Within HSE, the point defect Fe<sub>In</sub> in O<sub>60</sub>In<sub>40</sub> glass (remark: this method failed its lab check; a learned potential made the glass) is found to have a standard deviation of the (+1/0) trap level above E<sub>V</sub> among sites of 0.23 eV.
Within HSE, the point defect W<sub>Al</sub> in O<sub>57.14</sub>Al<sub>28.57</sub>Mg<sub>14.29</sub> glass (remark: this method failed its lab check; a learned potential made the glass) is found to have a standard deviation of the (+3/+2) trap level above E<sub>V</sub> among sites of 0.33 eV, a standard deviation of the (+2/+1) trap level above E<sub>V</sub> among sites of 0.21 eV, a standard deviation of the (+1/0) trap level above E<sub>V</sub> among sites of 0.31 eV and a standard deviation of the (0/-1) trap level above E<sub>V</sub> among sites of 0.71 eV.
Within HSE, the point defect Yb<sub>La</sub> in O<sub>63.64</sub>La<sub>18.18</sub>Si<sub>18.18</sub> glass (remark: this method failed its lab check; a learned potential made the glass) is found to have a standard deviation of the (0/-1) trap level above E<sub>V</sub> among sites of 0.27 eV.
Zr on Si's site in amorphous Si4O5N2 was studied in HSE (remark: this method failed its lab check in oxides; a learned potential made the glass; HSE06 spreads holes too much in silica; the carrier often lies away from the defect), where its standard deviation of the (+1/0) trap level above E<sub>V</sub> among sites equals 0.18 eV and its standard deviation of the (0/-1) trap level above E<sub>V</sub> among sites equals 0.87 eV.